Simulation summary

gas-phase oxidative addition Ir(EtCp) + CH4 → IrH(EtCp)(CH3)
functional: r2SCAN-D4//ωB97X-D3(BJ)
remark: the same calculation in ωB97M-V missed its lab check on activation energies; DFT didn't confirm the whole path; strong spin-orbit coupling is left out
enthalpy of the transition state at 298 K relative to the separated reactants for step 2 of 2 on the triplet pathway: -76.0 kJ mol⁻¹

gas-phase formation of Pt(SiH3)Cl(CO)2 and HCl from PtCl2(CO)2 and SiH4 by silylation
functional: ωB97M-V//ωB97X-D3(BJ)
remark: not checked against measurements
singlet TS enthalpy at 298 K with respect to the isolated reactants (step 1 of 2): 105.0 kJ mol⁻¹

bimolecular gas-phase exchange HfCl4 + SiH2Cl2 → HfHCl3 + SiHCl3
functional: PW6B95-D3(BJ)//ωB97X-D3(BJ)
remark: not checked against measurements; a lower saddle may exist
singlet TS enthalpy at 298 K with respect to the isolated reactants (step 1 of 2): 86.3 kJ mol⁻¹

gas-phase silylation Rh(acac)(cod) + SiH4 → Rh(SiH3)(cod) + Hacac, Hacac: acetylacetone (enol), acac: acetylacetonate, cod: 1,5-cyclooctadiene
functional: ωB97M-V//ωB97X-D3(BJ)
remark: not checked against measurements
singlet TS enthalpy at 298 K with respect to the isolated reactants (step 2 of 2): 104.8 kJ mol⁻¹

the gas-phase ligand exchange Cu(acac)2 + AlH(CH3)2 → CuH(acac) + Al(acac)(CH3)2, acac: acetylacetonate
functional: ωB97M-V//ωB97X-D3(BJ)
remark: not checked against measurements
transition-state enthalpy at 298 K (relative to the separated reactants, doublet path, step 1 of 2): -104.8 kJ/mol

oxidative addition reaction IrCl3 + SiH4 → IrH(SiH3)Cl3 in the gas phase
functional: CCSD(T)//ωB97X-D3(BJ)
remark: the same calculation in ωB97M-V missed its lab check on activation energies; spin-contaminated; a lower saddle may exist; strong spin-orbit coupling is left out; its basis overbinds saddles with such heavy atoms, so the barrier is probably too low
singlet TS enthalpy at 298 K with respect to the isolated reactants (step 2 of 2): -98.5 kJ mol⁻¹

the gas-phase reaction RuCp2 + Si(OH)3(Si(OH)3) → Ru(Si(OH)3)Cp + Si(OH)3(cyclo[CHCHCHCHCH]), second reactant: a molecular model of an oxygen vacancy, which is an Si-Si bond; surface modeled: silica
functional: r2SCAN-D4//ωB97X-D3(BJ)
remark: not checked against measurements
singlet TS enthalpy at 298 K with respect to the isolated reactants (step 2 of 2): 116.8 kJ mol⁻¹

bimolecular gas-phase exchange WOCl4 + AlH(CH3)2 → WH(O)Cl3 + Al(CH3)2Cl
functional: PW6B95-D3(BJ)//ωB97X-D3(BJ)
remark: not checked against measurements; one step's saddle wasn't found in DFT
singlet TS enthalpy at 298 K with respect to the isolated reactants (step 2 of 2): -98.3 kJ mol⁻¹

gas-phase ligand exchange Cu(hfac)(vtms) + AlH3 → CuH(vtms) + AlH2(hfac), hfac: hexafluoroacetylacetonate, vtms: vinyltrimethylsilane, SiC5H12
functional: PBE0-D3(BJ)//ωB97X-D3(BJ)
remark: not checked against measurements
singlet TS enthalpy at 298 K with respect to the isolated reactants (step 2 of 2): -138.9 kJ mol⁻¹

gas-phase silylation Rh(cod)Cp + SiH4 → Rh(SiH3)(cod) + CpH, cod: 1,5-cyclooctadiene
functional: PBE0-D3(BJ)//ωB97X-D3(BJ)
remark: not checked against measurements; one step's saddle wasn't found in DFT
singlet TS enthalpy at 298 K with respect to the isolated reactants (step 2 of 2): 123.8 kJ mol⁻¹

the gas-phase ligand exchange MoF6 + AlH(CH3)2 → MoHF5 + Al(CH3)2F
functional: CCSD(T)//ωB97X-D3(BJ)
remark: not checked against measurements; its basis overbinds saddles with such heavy atoms, so the barrier is probably too low
singlet TS enthalpy at 298 K with respect to the isolated reactants (step 1 of 2): -5.8 kJ mol⁻¹

gas-phase reaction Hf(CH3O)(MeCp)2(CH3) + cyclo[OSiH2OSiH2] → Hf(OSiH2OSiH2OCH3)(MeCp)2(CH3), second reactant: a molecular model of a siloxane ring of two Si; surface modeled: silica
functional: ωB97M-V//ωB97X-D3(BJ)
remark: not checked against measurements
singlet TS enthalpy at 298 K with respect to the isolated reactants (step 2 of 2): -99.6 kJ mol⁻¹

gas-phase insertion reaction of SiH2 with SiHCl3 giving SiH3SiCl3
functional: r2SCAN-D4//ωB97X-D3(BJ)
remark: the same calculation in ωB97M-V missed its lab check on activation energies; part of the path wasn't followed, so the barrier may be higher
singlet TS enthalpy at 298 K with respect to the isolated reactants (step 2 of 2): -34.6 kJ mol⁻¹

bimolecular gas-phase exchange NbBr5 + AlH3 → NbHBr4 + AlH2Br
functional: PW6B95-D3(BJ)//ωB97X-D3(BJ)
remark: not checked against measurements
singlet TS enthalpy at 298 K with respect to the isolated reactants (step 2 of 2): -116.7 kJ mol⁻¹

the gas-phase reaction Al(CH3CH(CH3)O)(CH3)2 + SiH(OSiH3)3 → Al(Si(OSiH3)3)(CH3)2 + CH3CH(CH3)OH, second reactant: a molecular model of a hydride; surface modeled: silica
functional: PBE0-D3(BJ)//ωB97X-D3(BJ)
remark: not checked against measurements; another of the model's groups binds in the highest saddle, which may lie too low
singlet TS enthalpy at 298 K with respect to the isolated reactants (step 1 of 2): 58.9 kJ mol⁻¹

oxidative addition reaction Ru(CH2CHCHCH2)(CO)2 + SiH2Cl2 → RuH(CH2CHCHCH2)(SiHCl2)(CO)2 in the gas phase
functional: PW6B95-D3(BJ)//ωB97X-D3(BJ)
remark: the same calculation in ωB97M-V missed its lab check on activation energies; a far lower saddle may exist
singlet TS enthalpy at 298 K with respect to the isolated reactants (step 2 of 2): 21.8 kJ mol⁻¹